Simulation summary

compound	symmetry	theory	max. atomic-sphere spin moment m_s [Bohr magnetons]
CrInO4	Cmcm, No. 63	r2SCAN+U	0.78